{"compound": "double perovskite NbLa₂LiO₆", "method": "hybrid DFT (HSE06)", "theoretical band gap Eg [eV]": 5.16}
{"compound": "ZrGeO₄", "space_group": "P4/nbm", "system": "(001) biaxial strain, ε∥ = +2%, ε⊥ = 0", "method": "hybrid DFT (HSE06)", "theoretical band gap Eg [eV]": 5.18}
{"compound": "Sb₂Si₃S₉", "space_group": "P6₃/m", "system": "+2% isotropic strain within the (0001) plane", "method": "HSE06+D3(BJ)", "theoretical band gap Eg [eV]": 2.86}
{"compound": "CdPb₆Te₇", "space_group": "I4/mmm", "method": "DFT (LDA)", "theoretical band gap Eg [eV]": 0.50}